Simulation summary

Compound & Space group & System & Method & Remark & Result \\
\hline
wurtzite AlN & P63mc & O on N's site next to interstitial H, charge +1, spin 1/2, about Cs symmetry, nucleus: Al with 4 N at 1.88 to 1.90 Å, 3.96 Å from the atom with the most spin, mean of 2 alike & DD-PBE0 on HSE06 geometries & this charge is never the stable one & N↑ − N↓ in the atom's Voronoi cell 0.013 electrons \\
diamond cubic Si & Fd-3m & Tl on Si's site, charge 0, spin 1/2, about C3v symmetry, nucleus: Si with 3 Si at 2.33 Å and 1 Tl at 2.64 Å, with the most spin & r2SCAN on HSE06 geometries & probably depends on the cell's size & N↑ − N↓ in the atom's Voronoi cell 0.164 electrons \\
cassiterite (SnO2) & - & V_{Sn}, charge -1, spin 1/2, about C1 symmetry, nucleus: Sn with 6 O at 2.04 to 2.09 Å, 4.13 Å from the atom with the most spin & r2SCAN on HSE06 geometries & the state is in doubt & N↑ − N↓ in the atom's Voronoi cell 0.000 electrons \\
β-Si3N4 & P63/m & P on Si's site next to P on Si's site, charge +1, spin 1/2, about C1 symmetry, nucleus: P with 4 N at 1.68 to 2.08 Å, part of the defect and with the most spin & HSE06 & this charge is never the stable one & N↑ − N↓ in the atom's Voronoi cell 0.438 electrons; l = 0 projected spin population in the atom's PAW sphere 0.142 electrons; p-orbital spin population in the atom's PAW sphere 0.208 electrons; N_d↑ − N_d↓ in the atom's PAW sphere 0.016 electrons \\
β-Ga2O3 & C2/m & V_{Ga}-Ti_{Ga} associate, charge 0, spin 1, on the Ga site with 4 O at a mean 1.84 Å and the Ga site with 4 O at a mean 1.84 Å, about C2h symmetry, nucleus: Ti with 6 O at 1.96 to 1.97 Å, part of the defect, 3.71 Å from the atom with the most spin & DD-PBE0 on HSE06 geometries & - & N↑ − N↓ in the atom's Voronoi cell -0.001 electrons \\
ZB InP & - & V_{P}-V_{In} associate, charge +1, spin 1/2, about Cs symmetry, nucleus: P with 3 In at 2.55 to 2.56 Å, with the most spin & PBEsol on HSE06 geometries & - & N↑ − N↓ in the atom's Voronoi cell 0.550 electrons \\
monoclinic HfO2 & P21/c & interstitial Au, charge 0, spin 1/2, about C1 symmetry, nucleus: Au with 3 O at 2.17 to 2.35 Å and 4 Hf at 2.59 to 2.81 Å, part of the defect and with the most spin & PBEsol on HSE06 geometries & this charge is never the stable one & N↑ − N↓ in the atom's Voronoi cell 0.269 electrons \\
4H-SiC & P63mc & Zn on Si's site, 4H polytype, charge +1, spin 3/2, on the hexagonal site of Si, about C3v symmetry, nucleus: C with 4 Si at 1.88 to 1.89 Å, 2.95 Å from the atom with the most spin, mean of 3 alike & r2SCAN on HSE06 geometries & - & N↑ − N↓ in the atom's Voronoi cell 0.048 electrons \\
alpha-quartz SiO2 & P3_221 & H_{i}-C_{Si} associate, charge 0, spin 1/2, about C1 symmetry, nucleus: Si with 4 O at 1.60 to 1.65 Å, 2.67 Å from the atom with the most spin & r2SCAN on HSE06 geometries & this charge is never the stable one & N↑ − N↓ in the atom's Voronoi cell 0.004 electrons \\
InGaZnO4 & P2/m & V_{In}-W_{In} associate, Ga and Zn ordered in rows, charge +1, spin 1/2, on the In site with 6 O at a mean 2.19 Å and the In site with 6 O at a mean 2.19 Å, about C1 symmetry, nucleus: W with 6 O at 1.80 to 2.17 Å, part of the defect, 5.23 Å from the atom with the most spin & HSE06 & - & N↑ − N↓ in the atom's Voronoi cell 0.000 electrons \\
HfZrO4 & Pc & Fe on Hf's site, polar orthorhombic phase, Hf and Zr in alternate (001) planes, charge +2, spin 2, about C1 symmetry, nucleus: Hf with 7 O at 2.10 to 2.23 Å, 3.7 Å from the atom with the most spin & DD-PBE0 on HSE06 geometries & a lower, rearranged state exists; the ground state is unsure & N↑ − N↓ in the atom's Voronoi cell -0.004 electrons \\
HfSiO4 & I41/amd & vacancy of Si, charge -1, spin 1/2, about C1 symmetry, nucleus: Si with 4 O at 1.63 Å, 2.91 Å from the atom with the most spin & r2SCAN on HSE06 geometries & - & N↑ − N↓ in the atom's Voronoi cell 0.000 electrons \\